Calculations on a surface N atom (bonded to H and Si, and to Si of the adsorbate; donating an H bond to N; level with the adsorbate-free surface's top heavy atom) beside the adsorbed product of the step N-SiH2Cl* + H → N-SiHCl* + H2 (earlier: SiH2Cl2 binds at N-H and loses Cl as HCl) on Si3N4(0001) (β phase, NH2: 6.0 nm⁻², NH: 6.0 nm⁻²) (adsorbed at an areal density of 0.67/nm²) with r2SCAN+rVV10 (remark: the product may have lower forms) yield a bond length d(N-H) of 1.03 Å, a bond length d(N-Si) of 1.74 Å, a bond length between surface N and adsorbate Si of 1.69 Å and a H···N distance of the donated hydrogen bond of 1.93 Å.
With r2SCAN+rVV10, we obtain for an N atom (in C6H16MoN3; bonded to H and Mo; accepting an H bond from O) of the adsorbed product of the step O-Mo(NtBu)2(NMe2)* → O-Mo(NtBu)(NMe2)(NH)* + Me2C=CH2 (earlier: Mo(NtBu)2(NMe2)2 binds at O-H and loses NMe2 as HNMe2) on α-cristobalite SiO2(101) slab with single (Q3) silanols at a coverage of 4.9 nm⁻² (adsorbed at an areal density of 0.61/nm²) (remark: the product may have lower forms) a bond length d(N-H) of 1.02 Å, a bond length d(N-Mo) of 1.78 Å, a d(H···A) of the H-bond accepted from O of 1.79 Å and a height above the topmost non-hydrogen atom of the adsorbate-free surface of 1.8 Å.